Calculated properties

1. N on O's site in amorphous In-Ga-Zn oxide (In:Ga:Zn = 3:1:1), at an O site originally bonded to In at 2.09 Å, In at 2.12 Å, In at 2.15 Å: DD-PBE0 (remark: a learned potential made the glass; not checked against measurements, and a related check on crystals missed; one site in one model) transition level ε(-/+) measured down from the CBM 0.73 eV, transition level ε(-/+) measured from the VBM 2.38 eV
2. fluorine-on-oxygen substitutional defect in InGaZnO4 (amorphous), at an O site originally bonded to Ga at 1.86 Å, Ga at 1.90 Å, Zn at 2.06 Å, In at 2.29 Å: HSE06 (relaxed in HSE06) (remark: a learned potential made the glass; not checked against measurements; one site in one model; the ion has left its site, so it's more like an interstitial near a neutral vacancy) transition level ε(-/+) measured down from the CBM -0.59 eV
3. substitutional nitrogen impurity (N_O) in an amorphous oxide of In and Zn in the atomic ratio 1:3, at an O site originally bonded to Zn at 1.93 Å, Zn at 1.96 Å, In at 2.17 Å, Zn at 2.19 Å: HISS (remark: a learned potential made the glass; not checked against measurements, and a related check on crystals missed; one site in one model) transition level ε(-/+) measured down from the CBM 0.90 eV, transition level ε(-/+) measured from the VBM 2.06 eV
4. substitutional nitrogen impurity (N_O) in an amorphous oxide of In and Zn in the atomic ratio 2:1, at an O site originally bonded to Zn at 1.96 Å, Zn at 2.04 Å, In at 2.13 Å, In at 2.20 Å: DD-PBE0 (remark: a learned potential made the glass; not checked against measurements, and a related check on crystals missed; one site in one model) transition level ε(-/+) measured down from the CBM 0.90 eV, transition level ε(-/+) measured from the VBM 1.72 eV
5. N_O defect in a-In-Ga-Zn-O with a cation ratio of In:Ga:Zn = 10:1:1, at an O site originally bonded to Zn at 1.97 Å, In at 2.13 Å, Ga at 2.15 Å, In at 2.21 Å: HSE06 (relaxed in HSE06) (remark: a learned potential made the glass; not checked against measurements, and a related check on crystals missed; one site in one model) transition level ε(0/+) measured down from the CBM 0.42 eV, transition level ε(-/0) measured down from the CBM 0.14 eV, transition level ε(-/+) measured from the VBM 1.89 eV, transition level ε(0/+) measured from the VBM 1.76 eV, transition level ε(-/0) measured from the VBM 2.03 eV
6. O_i in a-In-Ga-Zn-O (In:Ga:Zn = 4:1:1), at a site where it rests at charge 0 as a peroxide ion, with O bonded to Ga at 1.89 Å, In at 2.26 Å, and O bonded to Zn at 1.98 Å, In at 2.21 Å, Ga at 2.21 Å: HSE (remark: a learned potential made the glass; not checked against measurements, and a related check on crystals missed; the RPA puts such levels lower in energy; one site in one model; includes a lasting rearrangement of the glass) transition level ε(2-/0) measured down from the CBM 1.05 eV
7. N on O's site in amorphous Ga2O3, at an O site originally bonded to Ga at 1.82 Å, Ga at 1.91 Å, Ga at 1.95 Å: DD-PBE0 (remark: a learned potential made the glass; not checked against measurements, and a related check on crystals missed; one site in one model) transition level ε(-/+) measured down from the CBM 1.98 eV, transition level ε(-/+) measured from the VBM 2.99 eV
8. H_i in a-In-Ga-Zn-O (In:Ga:Zn = 2:2:1), mean over samples: r²SCAN (remark: a learned potential made the glass; not checked against measurements; the RPA puts such levels lower in energy; some of its traps are shallow in r2SCAN, and may ionise in a larger cell) CTL (+1/-1) depth from the CBM, most stable site at each charge -0.70 eV
9. F_O defect in a-In-Ga-Zn-O with a cation ratio of In:Ga:Zn = 1:4:1, at an O site originally bonded to Ga at 1.80 Å, Ga at 1.81 Å, Ga at 2.03 Å: HSE06 (relaxed in HSE06) (remark: a learned potential made the glass; not checked against measurements; one site in one model; the ion has left its site, so it's more like an interstitial near a neutral vacancy) transition level ε(-/+) measured down from the CBM -0.40 eV
10. substitutional fluorine impurity (F_O) in an amorphous oxide of In and Zn in the atomic ratio 5:1, at an O site originally bonded to In at 2.06 Å, In at 2.13 Å, In at 2.24 Å: HSE (remark: a learned potential made the glass; not checked against measurements; one site in one model) transition level ε(-/+) measured down from the CBM -1.64 eV
11. N_O defect in a-In-Ga-Zn-O with a cation ratio of In:Ga:Zn = 1:2:1, at an O site originally bonded to Ga at 1.82 Å, Ga at 1.85 Å, Ga at 2.09 Å: r²SCAN (remark: a learned potential made the glass; not checked against measurements, and a related check on crystals missed; the RPA puts such levels lower in energy; one site in one model; includes a lasting rearrangement of the glass) transition level ε(-/+) measured down from the CBM 0.39 eV
12. interstitial H in amorphous In-Ga-Zn oxide (In:Ga:Zn = 2:1:3), 162-atom sample no. 6: r²SCAN (remark: a learned potential made the glass; not checked against measurements; the RPA puts such levels lower in energy; the trap may ionise in a larger cell) CTL (+1/-1) depth from the CBM, most stable site at each charge -1.16 eV
13. O_i in a-In-Ga-Zn-O (In:Ga:Zn = 1:3:2), at a site where it rests at charge 0 as a peroxide ion, with O bonded to Ga at 1.88 Å, Zn at 2.08 Å, and O bonded to Ga at 1.84 Å: r²SCAN (remark: a learned potential made the glass; not checked against measurements, and a related check on crystals missed; a single hole may be bound too weakly; one site in one model) transition level ε(-/0) measured down from the CBM 1.07 eV, transition level ε(2-/-) measured down from the CBM 1.16 eV, transition level ε(-/0) measured from the VBM 0.57 eV, transition level ε(2-/-) measured from the VBM 0.48 eV
14. an O vacancy holding one H in amorphous Ga-Zn oxide (Ga:Zn = 1:1), mean over sites: r²SCAN (remark: a learned potential made the glass; not checked against measurements; the RPA puts such levels lower in energy; some of its traps are shallow in r2SCAN, and may ionise in a larger cell) transition level ε(-/+) measured down from the CBM -0.40 eV, EC − ε(+1/-1) after any downhill hop in each charge state -0.45 eV
15. interstitial O in amorphous In-Zn-O with an In/Zn atomic ratio of 1/5, mean over sites: HISS (remark: a learned potential made the glass; not checked against measurements, and a related check on crystals missed) transition level ε(2-/0) measured down from the CBM 1.15 eV, transition level ε(2-/0) measured from the VBM 1.77 eV
16. V_O in amorphous Ga-Zn-O (Ga:Zn = 1:5 at. ratio), 150-atom sample no. 3: HSE06 (relaxed in HSE06) (remark: a learned potential made the glass; not checked against measurements; the RPA puts such levels lower in energy) CTL (+2/0) depth from the CBM, most stable site at each charge 0.26 eV
17. H_i in a-In-Ga-Zn-O (In:Ga:Zn = 2:3:1), 174-atom sample no. 4: r²SCAN (remark: a learned potential made the glass; not checked against measurements; the RPA puts such levels lower in energy) thermodynamic transition level (+1/-1) below EC (most favorable site per charge state, only hydride configurations at q = -1) -1.02 eV, CTL (+1/-1) depth from the CBM, most stable site at each charge -0.69 eV
18. substitutional nitrogen impurity (N_O) in an amorphous oxide of Ga and Zn in the atomic ratio 2:1, at an O site originally bonded to Ga at 1.85 Å, Ga at 2.03 Å, Zn at 2.12 Å, Zn at 2.15 Å: r²SCAN (remark: a learned potential made the glass; not checked against measurements, and a related check on crystals missed; the RPA puts such levels lower in energy; one site in one model; includes a lasting rearrangement of the glass) transition level ε(-/+) measured down from the CBM 0.98 eV
19. interstitial H in amorphous In-Ga-O with an In/Ga atomic ratio of 3/1, 180-atom sample no. 3: HISS (remark: a learned potential made the glass; not checked against measurements) thermodynamic transition level (+1/-1) below EC (most favorable site per charge state, only hydride configurations at q = -1) -0.92 eV, CTL (+1/-1) depth from the CBM, most stable site at each charge -0.68 eV
20. an O vacancy holding one H in amorphous In2O3, mean over sites: r²SCAN (remark: a learned potential made the glass; not checked against measurements; the RPA puts such levels lower in energy; only 7 of 21 sites gave a value; leaves out sites that trap nothing, so probably too deep for the whole film; some of its traps are shallow in r2SCAN, and may ionise in a larger cell) transition level ε(-/+) measured down from the CBM -1.27 eV, EC − ε(+1/-1) after any downhill hop in each charge state -1.51 eV
21. interstitial O in amorphous In-Ga-Zn oxide (In:Ga:Zn = 4:2:3), at a site where it rests at charge 0 as a peroxide ion, with O bonded to Zn at 1.91 Å, Zn at 2.05 Å, and O bonded to In at 2.13 Å, In at 2.28 Å, In at 2.52 Å: HSE06 (relaxed in HSE06) (remark: a learned potential made the glass; not checked against measurements, and a related check on crystals missed; the RPA puts such levels lower in energy; one site in one model) transition level ε(2-/0) measured down from the CBM 0.31 eV
22. O vacancy occupied by a single H atom in amorphous In-Ga-Zn-O (In:Ga:Zn = 5:1:3), mean over sites: HSE06 (relaxed in HSE06) (remark: a learned potential made the glass; not checked against measurements; the RPA puts such levels lower in energy; leaves out sites that trap nothing, so probably too deep for the whole film; some of its traps are shallow in r2SCAN, and may ionise in a larger cell) transition level ε(-/+) measured down from the CBM -0.93 eV, EC − ε(+1/-1) after any downhill hop in each charge state -1.20 eV
23. interstitial O in amorphous Ga-Zn oxide (Ga:Zn = 5:1), at a site where it rests at charge 0 as a peroxide ion, with O bonded to Ga at 1.90 Å, and O bonded to Ga at 1.92 Å, Ga at 2.01 Å: r²SCAN (remark: a learned potential made the glass; not checked against measurements, and a related check on crystals missed; the RPA puts such levels lower in energy; one site in one model) transition level ε(2-/0) measured down from the CBM 1.42 eV
24. substitutional nitrogen impurity (N_O) in an amorphous oxide of In and Ga in the atomic ratio 1:5, at an O site originally bonded to Ga at 1.84 Å, Ga at 1.90 Å, Ga at 1.98 Å: DD-PBE0 (remark: a learned potential made the glass; not checked against measurements, and a related check on crystals missed; one site in one model; includes a lasting rearrangement of the glass) transition level ε(-/+) measured down from the CBM 1.49 eV, transition level ε(-/+) measured from the VBM 2.89 eV